First-principles data

Compound	Symmetry	Theory	Result
Ta3B	Cmcm	r2SCAN	calculated density 15.36 g/cm^3; energy relative to the most stable decomposition products 119 meV atom⁻¹; cohesion energy 7.86 eV atom⁻¹; N(EF) 0.47 per eV per atom
Ba2LaNbO6	Fm-3m, No. 225	r2SCAN	calculated density 6.08 g/cm^3; energy relative to the most stable decomposition products 26 meV atom⁻¹; cohesion energy 6.42 eV atom⁻¹
Li3MoO3F3	R3, No. 146	r2SCAN	calculated density 3.62 g/cm^3; energy relative to the most stable decomposition products 21 meV atom⁻¹; cohesion energy 4.86 eV atom⁻¹
TiMoH4	R-3m	r2SCAN	calculated density 5.78 g/cm^3; energy relative to the most stable decomposition products 23 meV atom⁻¹; cohesion energy 3.53 eV atom⁻¹; N(EF) 0.38 per eV per atom